Simulation summary

| formula | space group | case | theory | remark | result |
|---|---|---|---|---|---|
| Se1 Te1 Ti1 | C2/m | at the lattice parameters of HfSeTe | r²SCAN+rVV10 | - | minimum optical phonon frequency ω_min at the Γ point (imaginary modes negative) 73.41 cm⁻¹ |
| Al3 Pt1 Rh1 Ru1 | Amm2 | +1.5% isotropic strain within the (001) plane | DFT (PBEsol) | - | minimum optical phonon frequency ω_min at the Γ point (imaginary modes negative) 107.7 cm⁻¹ |
| rock-salt GaTe | Fm-3m | +1.5% biaxial strain in the (001) plane | optPBE-vdW | - | minimum optical phonon frequency ω_min at the Γ point (imaginary modes negative) 37.79 cm⁻¹ |
| double perovskite Sr2AlTaO6 | Fm-3m | - | HSE06 hybrid DFT | - | minimum optical phonon frequency ω_min at the Γ point (imaginary modes negative) 52.75 cm⁻¹ |
| Hf2 N3 Nb2 | I4/mmm | - | MACE-MPA-0 (machine-learned potential) | - | minimum optical phonon frequency ω_min at the Γ point (imaginary modes negative) 98.47 cm⁻¹ |
| I3 K2 Na1 | P-3m1 | - | PET-OMat-S (machine-learned potential) | - | minimum optical phonon frequency ω_min at the Γ point (imaginary modes negative) 37.68 cm⁻¹ |
| As1 N2 Sb1 V4 | P-6m2 | - | DFT (PBEsol) | - | minimum optical phonon frequency ω_min at the Γ point (imaginary modes negative) 87.60 cm⁻¹; phonon-limited in-plane resistivity ρab at 300 K 68.77 micro-ohm cm; phonon-limited electrical resistivity ρc at 300 K 66.19 micro-ohm cm; e-ph coupling constant 0.829; mean free path le of conduction electrons at 300 K 1.776 nm |
| Pt2 S1 Se5 Zr1 | P3m1 | under uniaxial strain of +0.75% in the [0001] direction | rVV10 | - | minimum optical phonon frequency ω_min at the Γ point (imaginary modes negative) 24.46 cm⁻¹ |
| Cd1 Pb1 S1 Se1 | R3m | - | PET-MAD-S 1.6 (machine-learned potential) | - | minimum optical phonon frequency ω_min at the Γ point (imaginary modes negative) 57.28 cm⁻¹; orientation-averaged phonon thermal conductivity at 300 K 1.017 W/m·K; lattice thermal conductivity κ⊥ (normal to c) at 300 K 1.000 W/m·K; c-axis κ_lat at 300 K 1.050 W/m·K; average lattice thermal conductivity of the isotopically pure crystal at 300 K 1.018 W/m·K |
| Cu1 La1 Mg2 P3 | P63/mmc | - | r2SCAN meta-GGA | - | minimum optical phonon frequency ω_min at the Γ point (imaginary modes negative) 23.83 cm⁻¹ |
| Co2 Hg1 Pt8 Zn1 | I4/mmm | - | MACE-MPA-0 (machine-learned potential) | - | minimum optical phonon frequency ω_min at the Γ point (imaginary modes negative) 49.72 cm⁻¹ |
| S2 Zr1 | P63mc | under uniaxial strain of +1% in the [11-20] direction | HSE06+D3 | - | minimum optical phonon frequency ω_min at the Γ point (imaginary modes negative) 16.33 cm⁻¹ |
| Ga2Sc3N5 | R3m | on the lattice of Ga2Al3N5 | r2SCAN meta-GGA | - | minimum optical phonon frequency ω_min at the Γ point (imaginary modes negative) -57.18 cm⁻¹; mean electronic dielectric constant ε∞ 6.111; static refractive index n(0) averaged over directions 2.472; signed birefringence (nε − nω) -0.047 |
| Cd1 Mg1 S1 Se1 | R3m | +1.5% isotropic strain within the (0001) plane | r2SCAN meta-GGA | - | minimum optical phonon frequency ω_min at the Γ point (imaginary modes negative) 32.25 cm⁻¹; mean electronic dielectric constant ε∞ 4.929; static refractive index n(0) averaged over directions 2.220 |
| Sc2PBi | P63/mmc | at 1.5 GPa | HISS | - | minimum optical phonon frequency ω_min at the Γ point (imaginary modes negative) 63.69 cm⁻¹ |
| C1 Cd1 N2 | R-3m | -1% isotropic strain within the (0001) plane | DFT (PBEsol) | - | minimum optical phonon frequency ω_min at the Γ point (imaginary modes negative) 194.2 cm⁻¹; mean electronic dielectric constant ε∞ 4.636; static refractive index n(0) averaged over directions 2.153; signed birefringence (nε − nω) 0.747 |
| Mg4 Se5 Zn1 | I4/m | - | r²SCAN+D3(BJ) | - | minimum optical phonon frequency ω_min at the Γ point (imaginary modes negative) 10.61 cm⁻¹; mean electronic dielectric constant ε∞ 6.585; static refractive index n(0) averaged over directions 2.566 |
| Ge1 Nb1 Ta1 | I4mm | - | PET-OMat-S (machine-learned potential) | - | minimum optical phonon frequency ω_min at the Γ point (imaginary modes negative) 151.6 cm⁻¹ |
| Sc6Bi2SbS3 | C2/m | - | MACE-MPA-0 (machine-learned potential) | - | minimum optical phonon frequency ω_min at the Γ point (imaginary modes negative) 66.62 cm⁻¹ |
| C1 Ge2 Si2 | R3m | - | r2SCAN meta-GGA | - | minimum optical phonon frequency ω_min at the Γ point (imaginary modes negative) 61.61 cm⁻¹ |
| Se3 Ta2 | P21/m | -2.4% isotropic strain within the (100) plane | MACE-MPA-0 (machine-learned potential) | - | minimum optical phonon frequency ω_min at the Γ point (imaginary modes negative) 67.83 cm⁻¹ |
| BaIr2As2 | I4/mmm | - | HSE06 hybrid DFT | - | minimum optical phonon frequency ω_min at the Γ point (imaginary modes negative) 77.39 cm⁻¹ |
| Ag2 Pd3 Zn1 | P4/mmm | - | HSE12 | doubtful: it relaxed to a cell whose proportions differ from the given one's by over 8% | minimum optical phonon frequency ω_min at the Γ point (imaginary modes negative) 84.10 cm⁻¹ |
| C3 Si2 Ti1 | P3m1 | at 5 gigapascals | DFT (PBEsol) | - | minimum optical phonon frequency ω_min at the Γ point (imaginary modes negative) 123.5 cm⁻¹; orientation-averaged phonon thermal conductivity at 300 K 127.5 W/m·K; lattice thermal conductivity κ⊥ (normal to c) at 300 K 161.8 W/m·K; c-axis κ_lat at 300 K 58.87 W/m·K; average lattice thermal conductivity of the isotopically pure crystal at 300 K 145.1 W/m·K |